cubic Y<sub>2</sub>O<sub>3</sub>, Ni<sub>Y</sub> defect, in its lowest form at each charge by DD-r2SCAN (remark: the supercell may bias an open shell's anisotropy; not checked against measurements) -> biaxial strain coefficient of the defect formation energy ((001) plane, tensile positive), lowest value over all orientations, charge state 0 85 meV/%, maximum dE_f/dε over defect orientations for biaxial tensile strain in the (001) plane, charge state 0 157 meV/%, strain derivative of the defect formation energy for uniaxial stress along [110] (tensile strain positive), charge state 0, minimum over defect orientations 13 meV/%, highest slope of formation energy vs. tensile strain among defect orientations, uniaxial stress along [110], charge 0 114 meV/%
monoclinic HfO<sub>2</sub> [No. 14], Ru<sub>Hf</sub> defect, in its lowest form at each charge by HSE06 hybrid DFT (remark: the supercell may bias an open shell's anisotropy; not checked against measurements) -> rate of change of the formation energy with equibiaxial tensile strain in (001), charge -1, Fermi level at the top of the valence band 20 meV/%, dE_f/dε (uniaxial stress ∥ [100], tensile ε > 0, q = -1, E<sub>F</sub> = E<sub>VBM</sub>) -44 meV/%
β-Ga2O3 [C2/m], Co on Ga's site, in its lowest form at each charge by r2SCAN meta-GGA (remark: the supercell may bias an open shell's anisotropy; not checked against measurements) -> rate of change of the formation energy with equibiaxial tensile strain in (001), charge +1, Fermi level at the top of the valence band 82 meV/%, dE_f/dε (uniaxial stress ∥ [100], tensile ε > 0, q = +1, E<sub>F</sub> = E<sub>VBM</sub>) 32 meV/%
bixbyite In<sub>2</sub>O<sub>3</sub> [No. 206], Hg<sub>In</sub> defect, in its lowest form at each charge by r2SCAN meta-GGA (remark: the supercell may bias an open shell's anisotropy; not checked against measurements) -> biaxial strain coefficient of the defect formation energy ((001) plane, tensile positive), lowest value over all orientations, charge state 0 -61 meV/%, maximum dE_f/dε over defect orientations for biaxial tensile strain in the (001) plane, charge state 0 -38 meV/%, strain derivative of the defect formation energy for uniaxial stress along [110] (tensile strain positive), charge state 0, minimum over defect orientations -34 meV/%, highest slope of formation energy vs. tensile strain among defect orientations, uniaxial stress along [110], charge 0 8 meV/%
sapphire (Al<sub>2</sub>O<sub>3</sub>), (N<sub>O</sub>–Cu<sub>i</sub>) defect complex, in its lowest form at each charge by r2SCAN meta-GGA (remark: the supercell may bias an open shell's anisotropy; not checked against measurements) -> rate of change of the formation energy with equibiaxial tensile strain in (001), charge +1, Fermi level at the top of the valence band -82 meV/%, lowest slope of formation energy vs. tensile strain among defect orientations, uniaxial stress along [100], charge +1, Fermi level at the valence band maximum -50 meV/%, upper limit over orientations of the formation energy vs. tensile strain slope, uniaxial stress along [100], charge +1, Fermi energy at the valence band edge -2 meV/%
β-Si<sub>3</sub>N<sub>4</sub>, (O<sub>N</sub>–O<sub>i</sub>) defect complex, in its lowest form at each charge by HSE06 hybrid DFT (remark: the supercell may bias an open shell's anisotropy; not checked against measurements) -> formation energy sensitivity to equibiaxial tensile strain in the (001) plane for the defect with charge 0, ∂E<sub>form</sub>/∂ε -145 meV/%, strain derivative of the defect formation energy for uniaxial stress along [100] (tensile strain positive), charge state 0, minimum over defect orientations -58 meV/%, highest slope of formation energy vs. tensile strain among defect orientations, uniaxial stress along [100], charge 0 -30 meV/%
rock-salt MgO, (N<sub>O</sub>–V<sub>Mg</sub>) defect complex, in its lowest form at each charge by DD-r2SCAN (remark: the supercell may bias an open shell's anisotropy; not checked against measurements) -> lowest (most negative or least positive) strain derivative of the formation energy among defect orientations, (001) biaxial tension, charge state +1, Fermi level at the valence band maximum -152 meV/%, maximum dE_f/dε over defect orientations for biaxial tensile strain in the (001) plane, q = +1, E<sub>F</sub> at the VBM -55 meV/%, lowest slope of formation energy vs. tensile strain among defect orientations, uniaxial stress along [110], charge +1, Fermi level at the valence band maximum -71 meV/%, upper limit over orientations of the formation energy vs. tensile strain slope, uniaxial stress along [110], charge +1, Fermi energy at the valence band edge 10 meV/%
monoclinic ZrO<sub>2</sub>, Ti<sub>Zr</sub> defect, in its lowest form at each charge by HSE06 hybrid DFT (remark: the supercell may bias an open shell's anisotropy; not checked against measurements) -> rate of change of the formation energy with equibiaxial tensile strain in (001), charge -2, Fermi level at the top of the valence band -113 meV/%, dE_f/dε (uniaxial stress ∥ [100], tensile ε > 0, q = -2, E<sub>F</sub> = E<sub>VBM</sub>) -88 meV/%
InGaZnO<sub>4</sub> [No. 10], (V<sub>In</sub>–V<sub>O</sub>) defect complex, with its cations ordered, in its lowest form at each charge by HSE06 hybrid DFT (remark: the supercell may bias an open shell's anisotropy; not checked against measurements) -> formation energy sensitivity to equibiaxial tensile strain in the (001) plane for the defect with charge 0, ∂E<sub>form</sub>/∂ε 59 meV/%, strain derivative of the defect formation energy under uniaxial tension along [100], charge state 0 58 meV/%
low quartz (SiO<sub>2</sub>), B<sub>Si</sub> defect, in its lowest form at each charge by r2SCAN meta-GGA (remark: the supercell may bias an open shell's anisotropy; not checked against measurements) -> formation energy sensitivity to equibiaxial tensile strain in the (001) plane for the defect with charge 0, ∂E<sub>form</sub>/∂ε 23 meV/%, strain derivative of the defect formation energy for uniaxial stress along [100] (tensile strain positive), charge state 0, minimum over defect orientations -4 meV/%, highest slope of formation energy vs. tensile strain among defect orientations, uniaxial stress along [100], charge 0 36 meV/%
HfZrO4 [Pc], Fe on Hf's site, an ordered alloy, in its lowest form at each charge by r2SCAN meta-GGA (remark: the supercell may bias an open shell's anisotropy; not checked against measurements) -> rate of change of the formation energy with equibiaxial tensile strain in (001), charge -2, Fermi level at the top of the valence band -30 meV/%, dE_f/dε (uniaxial stress ∥ [100], tensile ε > 0, q = -2, E<sub>F</sub> = E<sub>VBM</sub>) 32 meV/%